Simulation summary

Crystal, Space group, Functional, Result
L12 CrPd3, Pm-3m, DFT (r2SCAN), largest sphere-integrated spin magnetic moment 3.43 Bohr magnetons
monoclinic HfScY2As4, "P2/m, No. 10", DFT (r2SCAN), "plasma energy 4.04 eV; root-mean-square Fermi velocity 8.00 ×10⁵ m/s; ρλ 24.3 ×10⁻¹⁶ Ω m²; ħω_p,min 3.98 eV; largest intraband plasma frequency 4.11 eV; ρ × λ (best axis) 23.6 ×10⁻¹⁶ Ω m²"
tetragonal Ga4Ti2Tm, "I4/mmm, No. 139", DFT (r2SCAN), volume per atom 17 Å³ per atom
SrGa2Te4, I422, r²SCAN+rVV10, conduction-band effective mass 0.22 mₑ
monoclinic GaPt2Zr2, "C2/c, No. 15", DFT (r2SCAN), unscreened intraband plasma energy 2.68 eV; lowest bare plasma energy over all polarisations 2.41 eV; position of the lowest plasmon resonance 14.58 eV; −ε_1/ε_2 at 633 nm 0.15; solar absorptance α_s (opaque) 43 %; luminous transmittance of a 10 nm thick film 26 %
orthorhombic Ga4NiSr, "Cmcm, No. 63", DFT (r2SCAN), imaginary part of the interband dielectric function at 3 eV 11; imaginary part of the interband dielectric function at 5 eV 4.9
monoclinic VTiS4, "C2/m, No. 12", r²SCAN+rVV10, "plasma energy 1.94 eV; root-mean-square Fermi velocity 3.01 ×10⁵ m/s; ρλ 43.2 ×10⁻¹⁶ Ω m²; ħω_p,min 0.65 eV; largest intraband plasma frequency 2.59 eV; ρ × λ (best axis) 23.5 ×10⁻¹⁶ Ω m²"
NaBaEuSi3O9, P212121, DFT (r2SCAN), valence-band effective DOS at room temperature 9.7e+20 cm^-3; VB1–VB2 splitting in the spin channel of the VBM 0.00 eV; energy spacing ΔE between the α- and β-spin valence-band tops 0.58 eV
orthorhombic GaCuIrCa2, "Imm2, No. 44", DFT (r2SCAN), enthalpy of formation -0.5 eV atom⁻¹
monoclinic HgAg2GeTe2S2, "C2, No. 5", r²SCAN+rVV10, electron effective mass along the b axis 0.10 mₑ; effective electron mass at 33° to the ab-plane normal 0.11 mₑ; electron effective mass m_e* at 33° from a 0.16 mₑ
orthorhombic BiCdSr2As, "Cmc21, No. 36", r²SCAN+rVV10, average QTAIM charge of Sr 1.40 e; average QTAIM charge of Cd 0.13 e; average QTAIM charge of Bi -1.33 e; average QTAIM charge of As -1.60 e
La3Au7Ge4, C2/m, DFT (r2SCAN), N(E_F) with SOC 0.35 per eV per atom
VSbS2, C2/c, DFT (r2SCAN), number of 3d electrons per vanadium atom in filled states 3.7; band center ε_3d − E_F of occupied V states -2.22 eV; number of 5s electrons per antimony atom in filled states 1.9; band center ε_5s − E_F of occupied Sb states -8.94 eV; number of 5p electrons per antimony atom in filled states 2.8; band center ε_5p − E_F of occupied Sb states -3.41 eV
orthorhombic BaZrSe3 (barium zirconium selenide), "Pnma, No. 62", r²SCAN + SOC, magnitude of the valence-band spin splitting 0.00 meV; spin-splitting parameter α of the valence band 0.00 eV Å; conduction-band spin splitting 0.00 meV; conduction-band spin-splitting coefficient α 0.00 eV Å
monoclinic Ba3In2P4O16, "P21/c, No. 14", DFT (r2SCAN), conduction-band effective mass 0.53 mₑ
tetragonal EuCaRb2P2, "P-4m2, No. 115", r²SCAN+rVV10, average QTAIM charge of Rb 0.71 e; average QTAIM charge of Ca 1.38 e; average QTAIM charge of Eu 1.24 e; average QTAIM charge of P -2.03 e